Within r²SCAN, TiHfCN (I-4m2) is found to have an electronic DOS in a window of about ±0.2 eV centered on the Fermi energy of 0.291 states/eV per atom. elemental nitrogen (C2221) (pressure: 3 GPa) was studied in optB88-vdW, where its V/N equals 15.0 Å^3/atom. Within PET-MAD-S 1.6 (machine-learned potential), Pb5SnTe6 (C2/m) (biaxial ε∥ = +1.5%, (100) plane) is found to have a V/N of 35.1 Å^3/atom. Within GGA-PBEsol, Zr3RhSi3Ge2 (P-62m) (remark: doubtful) is found to have an electronic DOS in a window of about ±0.2 eV centered on the Fermi energy of 0.502 states/eV per atom.